Simulation summary

ωB97M-V//ωB97X-D3(BJ) gives the gas-phase dissociation CF3OCF3⁻ (in loosely held pieces) → CF3O + CF3⁻ (parent molecule: bis(trifluoromethyl) ether) (remark: not checked against measurements) a D(0 K) of 2.90 eV.

r²SCAN-D4/SMD//B3LYP-D4 gives the aqueous cleavage of the P-O bond of PO(OH)2-OSi(OH)3 (a cluster model of phosphosilicate glass) by HF with H3O⁺ (with 3 extra waters treated explicitly, 1 mol L⁻¹ preassembled etchant, via an associative path other than the lowest path identified) (remark: this method missed its lab check) an overall free-energy barrier ΔG‡ (25 °C, largest climb from the reactants or any earlier minimum) of 90.1 kJ/mol.

PBEsol on HSE06 geometries gives C on O's site next to Ge on Si's site in α-quartz SiO2 (space group P3221) (charge -1, spin 1/2, about C1 symmetry) a combined contribution of all carbon atoms to the net spin magnetisation of 0.79 electrons, a combined contribution of all germanium atoms to the net spin magnetisation of 0.03 electrons, a combined contribution of all oxygen atoms to the net spin magnetisation of 0.13 electrons and a combined contribution of all silicon atoms to the net spin magnetisation of 0.04 electrons.

DFT (r2SCAN) predicts that an O atom (bonded to 2 In and 2 Ga; to 1 In and 2 Ga without the defect; 2.66 Å from the defect) at an O vacancy holding two H (charge 0; as two H on metals; the missing O was bonded to 1 In and 2 Ga; nearest metals Ga at 1.9 Å, Ga at 2.0 Å, In at 2.3 Å, In at 3.2 Å and Ga at 3.2 Å) in amorphous In-Ga mixed oxide with a molar In-to-Ga ratio of 3:1 (remark: not checked against measurements; a learned potential made the glass; with the core hole its sign may differ) has an initial-state contribution to the O 1s binding energy shift from the average over O atoms in the defect-free film of 0.45 eV and an initial-state O 1s core-level binding energy shift relative to the same atom in the defect-free structure of 0.03 eV.

RPBE ΔSCF on r²SCAN+rVV10 geometries gives a surface Ir atom (bonded to 9 Ir, and to O of the adsorbate; 0.1 Å above the adsorbate-free surface's top heavy atom; one of 4 alike) beside reacted H2O2 (split into H2O (on Ir) and O (on Ir)) on adsorbate-free Ir (111) facet (0.98 nm⁻² coverage) (remark: other products may be lower) an Ir 4f7/2 binding energy (referenced to the Fermi level, calibrated to one measured line) of 60.58 eV and an Ir 4f7/2 BE shift from the substrate signal of -0.23 eV.

DFT (PBEsol) gives the 180° polarization domain wall on the (010) plane of orthorhombic HfO2 (space group No. 29, Pca2_1) (same tetragonal pattern in both domains, no polar-layer offset, +3% strain along a and 0% along b, both perpendicular to the polarization) (remark: not checked against measurements) an EDW of 298.7 mJ/m², an Eb for whole-wall migration by one step, oxygen staying within its cation tetrahedron of 129.4 mJ/m² and a ΔP across the domain wall with O confined to its cation tetrahedron of 95.0 μC/cm².

r²SCAN-D4//ωB97X-D3(BJ) predicts that the electron-induced loss of a singly charged chlorine cation from gas-phase PO2Cl leaving neutral PO2 and 2 free electrons (remark: not checked against measurements) has a 0 K thermochemical threshold energy of 16.46 eV.

BEEF-vdW on rescaled rev-vdW-DF2 geometries gives one N-for-Si substitution 4.6 Å deep in NiSi2(111) with Si termination (N shifts off the site during geometry optimization) (remark: the same calculation in rev-vdW-DF2 missed its lab check on pure metals) a N-on-Si defect formation energy E_f (chemical potentials: gas-phase NH3 − 3/2 H2 for N, elemental solid for Si) of 2.97 eV.

DFT (PBEsol) predicts that Gd/Ta co-doped tetragonal HfO2 (P42/nmc) with 12.5% Gd and 12.5% Ta on the cation sites (no applied stress, one SQS realization with cell contents Hf24Gd4Ta4O64) (remark: the same calculation in r2SCAN+rVV10 missed its lab check; the tetragonal cell is distorted, and is tetragonal only on average) has a tr(ε^S)/3 (static, relative) of 46.5, a lowest principal low-frequency permittivity at constant strain, electronic plus ionic of 27.8, an intermediate principal static dielectric constant at constant strain of 45.8 and an ε_max^S (static, largest principal value) of 65.9.

DFT (r2SCAN) predicts that polar orthorhombic (Pca21) ZrO2 ((101) film at +1% biaxial strain, single domain, axis 1 the long one and 3 along the polarization as counted from fluorite) (remark: not checked against measurements) has a stiffness coefficient C11 of 325 GPa, a stiffness coefficient C22 of 388 GPa, a stiffness coefficient C33 of 378 GPa, a stiffness coefficient C23 of 122 GPa, a stiffness coefficient C13 of 92 GPa and a stiffness coefficient C12 of 117 GPa.

RPBE//rev-vdW-DF2 gives SiClCH2CHCH2* → CH2CHCH2* + SiCl* on Si-terminated RhSi(011) (MnP-type, b < a < c) (remark: not checked against measurements) a reaction energy E_rxn, non-interacting separate adsorbates of -0.22 eV.

HSE06 on r²SCAN geometries predicts that an O atom (bonded to 1 In, 1 Ga and 1 Zn; to 2 In, 1 Ga and 1 Zn without the defect; 3.17 Å from the defect) at interstitial H (charge -1; as a hydroxyl; nearest metals Ga at 2.4 Å, Ga at 2.6 Å, Zn at 2.6 Å, In at 2.7 Å and In at 2.8 Å) in a-InGaZnO (In:Ga:Zn = 5:1:3) (remark: such values missed their lab check; a learned potential made the glass; it may ionize in a larger cell; metals trap two of the electrons, and in HSE06 such forms are almost never as stable as charge +1; includes a lasting rearrangement of the glass) has a C_Q (e²qQ/h) of ¹⁷O of 5.73 MHz.